formula & system & method & remark & isotropic ¹⁷⁷Hf hyperfine coupling a [MHz] & axial ¹⁷⁷Hf hyperfine coupling b (A∥ = a + 2b) [MHz] \\
\hline
m-hafnia & complex formed by a hydrogen interstitial defect and a nitrogen interstitial defect, charge -1, spin 1/2, about C1 symmetry, nucleus: Hf with 7 O at 2.05 to 2.33 Å and 1 N at 2.28 Å, 2.28 Å from the atom with the most spin & DD-PBE0 on HSE06 geometries & this charge is never the stable one; the isotropic part lacks core polarization & -18.4 & 2.09 \\